| Crystal | Symmetry | Functional | Remark | Magnetic moment per atom [μB per atom] |
|---|---|---|---|---|
| CsLi5Te2Cl2 | C222 | DFT-PBE | - | 0.00 |
| Li2Cu2O3 | C2/c, No. 15 | DFT-r2SCAN | - | 0.00 |
| CoGa2Se4 | I-4, No. 82 | DFT-r2SCAN | - | 0.00 |
| Sc3Rh4Ge4 | Immm, No. 71 | DFT-r2SCAN | - | 0.00 |
| Cs2RbCrO4 | Pmmn | r2SCAN+U | the magnetic order is undecided | 0.12 |
| Cs3Co2Fe2O8 | P1, No. 1 | r2SCAN+U | - | 0.07 |
| KCeHg4 | F-43m, No. 216 | DFT-PBE | - | 0.00 |
| WOsB | Ima2, No. 46 | DFT-r2SCAN | - | 0.00 |
| β-manganese(II) pyrovanadate | - | r2SCAN+U+rVV10 | - | 0.91 |
| TlZnCl3 | Pnma, No. 62 | DFT-r2SCAN | - | 0.00 |
| MgNiRh2B | P2/m, No. 10 | DFT-r2SCAN | the magnetic order is undecided | 0.00 |
| Bi2CuO4 (copper bismuthate) | C2/c, No. 15 | r2SCAN+rVV10 | - | 0.00 |
| Cs2ZnBr4 (caesium tetrabromozincate) | Pnma, No. 62 | r2SCAN+rVV10 | - | 0.00 |
| LaGdAu | Amm2 | DFT-r2SCAN | - | 0.00 |
| BaMg5P4 | P2/c, No. 13 | r2SCAN+rVV10 | - | 0.00 |
| NaMn2Mo2O10H3 | C2/m, No. 12 | r2SCAN+rVV10 | - | 0.00 |
| NaZn2InSn | P4/nmm, No. 129 | DFT-r2SCAN | - | 0.00 |
| Na2RaSiO4 | I-42m, No. 121 | DFT-r2SCAN | - | 0.00 |
| LiSrGaAs2 | P3m1, No. 156 | DFT-r2SCAN | - | 0.00 |
| LaMnNi4 | P-6m2, No. 187 | DFT-r2SCAN | - | 0.83 |
| Al3PSe3 | C2221 | DFT-r2SCAN | - | 0.00 |
| CaFeF6 | Cc | r2SCAN+U | the magnetic order is undecided | 0.50 |
| Li4Rh2PbGe | I-42d, No. 122 | DFT-PBE | - | 0.00 |
| AgBiTe2 (silver bismuth ditelluride) | P3m1, No. 156 | r2SCAN+rVV10 | - | 0.00 |